Simulation summary

ωB97M-V//ωB97X-D3(BJ) gives gaseous ReO(OMe)⁻ (anion of: methoxooxorhenium) a lowest-energy spin multiplicity of 2.
ωB97X-D3(BJ) gives gaseous BCl(NH2)2⁺ (doublet, cation of: diaminochloroborane) a distance between B and Cl of 1.724 Å, a B–N distance (center to ligand) of 1.432 Å, a θ(Cl–B–N) of 123 degrees and an angle N-B-N of 114 degrees.
rev-vdW-DF2//r²SCAN+rVV10 gives the reaction HfI4 → HfI3* + I* on amorphous HfO2 with 6.7×10¹⁴ OH/cm² (simulation cell cross-section 1.19 nm²) (remark: not checked against measurements; one patch of a glass that a learned potential made) a ΔE_rxn (separated reactants → adsorbed products) of -2.04 eV.
r2SCAN predicts that Cu replacing Ga, plus added H, near the interface of an amorphous Al2O3 layer on amorphous InGaZnO4 (a-InGaZnO4 side of interface 1, d = 1.9 Å) (remark: one site in one model; one charge is only metastable; the glass itself may hold the carrier; includes a wider rearrangement of the stack; its depth differs with its charge; the same calculation in HSE06 missed its lab check) has a Fermi level above the amorphous InGaZnO4 VBM at which charge states +2 and +1 have equal formation energy of -0.72 eV.
r²SCAN with semicore states gives an O atom (bonded to 1 In and 2 Ga at 1.87 to 2.13 Å) in a-InGaZnO (In:Ga:Zn = 1:2:1) (sample 1, generated by quenching, no defect introduced) (remark: such values missed their lab check; a learned potential made the glass) a nuclear quadrupole coupling constant C_Q of ¹⁷O of 6.97 MHz.
B2GP-PLYP-D3(BJ)//ωB97X-D3(BJ) predicts that the reaction WSCl4(g) + e⁻ → WCl4⁺(g) + S(g) + 2e⁻ (remark: not checked against measurements) has a thermochemical threshold at 0 K of 12.43 eV.
optB88-vdW//r²SCAN+rVV10 gives the reaction Ru(dmbd)(CO)3 → Ru(CO)3* + dmbd* (Ru(dmbd)(CO)3 = tricarbonyl(2,3-dimethylbutadiene)ruthenium) at a full inhibitor layer of aniline (bound by aniline → C6H6N* + ½ H2; 4.5 per nm²) on bare TiN(100) (1.78 nm² cell) (remark: not checked against measurements; from a constrained structure, not a true saddle; the inhibitors move aside, over an unknown barrier) an ETS relative to the separated reactants of 5.44 eV and a ΔETS = ETS(with inhibitor) − ETS(without inhibitor), best site on each surface of 6.36 eV.
r²SCAN ΔSCF predicts that an O atom (neighbours Ga at 1.91 Å (which has 4 O), In at 2.18 Å (5 O), In at 2.22 Å (6 O), In at 2.23 Å (6 O)) in low-density a-InGaZnO4 (ρ = 5.24 g/cm³) (sample 8, generated by quenching, no defect introduced) (remark: not checked against measurements; a learned potential made the glass) has an O 1s core-level shift (CLS) from the mean O binding energy in the pristine film of 0.48 eV.
HSE06 gives a Si dangling bond (backed by two Ge and one Si) with added F near the interface of HfO2/SiO2 on Si0.75Ge0.25(001) strained to Si (0.6 Å into Si0.75Ge0.25 from interface 4, the lower-side (001) Si0.75Ge0.25–SiO2 interface) (remark: one site in one model; the site was built around H, so may be tight; a lower structure may be missing; not checked against measurements) a ΔE(passivation) with F2 molecules as the source or sink of atoms, for εF at midgap in Si0.75Ge0.25 (negative values exothermic) of -4.57 eV and a passivation reaction energy (negative if exothermic) from HF, releasing 1/2 H2 (Fermi level at mid-gap of Si0.75Ge0.25) of -1.67 eV.
ωB97M-V//r²SCAN+rVV10 predicts that the reaction Ti* + 4 F* + 2 Al(CH3)3(g) → Ti vacancy + TiF2(CH3)2(g) + 2 AlF(CH3)2(g) at a top Ti atom (originally bonded to 4 O and 2 F) on fluorinated anatase TiO2 (101) slab with 10.3 F atoms per square nanometre (1.16 nm^2 surface supercell) (remark: r2SCAN+rVV10 missed its lab check on which materials etch) has a total reaction energy per atom removed of 3.49 eV.
ωB97M-V//ωB97X-D3(BJ) predicts that the gas-phase dissociative ionization e⁻ + Mg(OH)(OMe) → Mg(OH)⁺ + OCH3 + 2 e⁻ (remark: not checked against measurements) has a thermochemical threshold at 0 K of 11.39 eV.
r2SCAN predicts that the W_Ge defect in rutile GeO2 (#136) (charge +2, atom: O with 1 W at 1.90 Å and 2 Ge at 1.95 to 1.98 Å, 1.9 Å from the defect) has a QTAIM atomic charge of O in the ground state of -1.19 e and a Δq_Bader(O) relative to the pristine bulk of 0.10 e.